{"formula": "an isolated pair of neutral He and Si atoms", "case": "lowest electronic state found, relative to the separate atoms", "xc": "scalar-relativistic ωB97M-V", "remark": "not checked against measurements", "interaction energy at a separation of 1.2 Å [eV]": 3.647, "interaction energy at a separation of 1.3 Å [eV]": 2.443, "interaction energy at a separation of 1.4 Å [eV]": 1.684, "interaction energy at a separation of 1.5 Å [eV]": 1.186, "interaction energy at a separation of 1.6 Å [eV]": 0.846, "interaction energy at a separation of 1.8 Å [eV]": 0.432}
{"formula": "an isolated pair of neutral N and Cs atoms", "case": "lowest electronic state found, relative to the separate atoms", "xc": "scalar-relativistic CCSD(T)", "remark": "not checked against measurements", "interaction energy at a separation of 0.2 Å [eV]": 7108.1, "interaction energy at a separation of 0.25 Å [eV]": 4387.2, "interaction energy at a separation of 0.3 Å [eV]": 2894.6, "interaction energy at a separation of 0.35 Å [eV]": 2018.6, "interaction energy at a separation of 0.4 Å [eV]": 1457.0, "interaction energy at a separation of 0.45 Å [eV]": 1067.4}